{"compound": "KSn2IrS6", "space_group": "P-31m, #162", "method": "r2SCAN meta-GGA", "density [g/cm³]": 3.99, "energy above competing phases [meV/atom]": -91, "cohesive energy [eV/atom]": 4.02}
{"compound": "RaMn2Bi2", "space_group": "I4/mmm, #139", "method": "r2SCAN meta-GGA", "density [g/cm³]": 8.03, "energy above competing phases [meV/atom]": -42, "cohesive energy [eV/atom]": 3.01}
{"compound": "Rh3In11", "space_group": "Pm, #6", "method": "r2SCAN meta-GGA", "density [g/cm³]": 7.78, "cohesive energy [eV/atom]": 3.35, "states at Fermi level [per eV per atom]": 0.32}
{"compound": "PbCl2·2H2O", "space_group": "P1, #1", "system": "no spin", "method": "r2SCAN+rVV10", "density [g/cm³]": 3.56, "cohesive energy [eV/atom]": 3.48}
{"compound": "CsTl4Br5", "space_group": "P4/m, #83", "method": "GGA-PBE", "density [g/cm³]": 6.34, "energy above competing phases [meV/atom]": 49, "cohesive energy [eV/atom]": 2.58}
{"compound": "K3O(N3)", "space_group": "P2_1/c, #14", "method": "r2SCAN+rVV10", "density [g/cm³]": 2.14, "cohesive energy [eV/atom]": 3.49}
{"compound": "MnO", "space_group": "P6_3mc, #186", "method": "r2SCAN+U", "density [g/cm³]": 4.41, "energy above competing phases [meV/atom]": 25, "measured": "MnO (manganosite, Fm-3m): density 5.4 g/cm³"}
{"compound": "Mg3Sb2", "space_group": "P-3m1, #164", "method": "r2SCAN meta-GGA", "density [g/cm³]": 4.01, "energy above competing phases [meV/atom]": 21, "cohesive energy [eV/atom]": 2.54, "measured": "density 4.088 g/cm³ (298 K)"}
{"compound": "Pb3TaS2", "space_group": "P-6m2, #187", "method": "r2SCAN+rVV10", "density [g/cm³]": 9.83, "energy above competing phases [meV/atom]": 41, "cohesive energy [eV/atom]": 4.61, "states at Fermi level [per eV per atom]": 0.44}
{"compound": "Cm3Pd2Ga5Al4", "space_group": "Immm, #71", "method": "r2SCAN meta-GGA", "density [g/cm³]": 8.93, "energy above competing phases [meV/atom]": 38, "cohesive energy [eV/atom]": 4.09, "states at Fermi level [per eV per atom]": 0.30}
{"compound": "Li2MnN", "space_group": "P6/mmm, #191", "method": "r2SCAN meta-GGA", "density [g/cm³]": 3.06, "energy above competing phases [meV/atom]": -3, "cohesive energy [eV/atom]": 3.30, "states at Fermi level [per eV per atom]": 0.14}
{"compound": "TlCoF6", "space_group": "P-1", "method": "r2SCAN+U", "density [g/cm³]": 5.80, "energy above competing phases [meV/atom]": 22}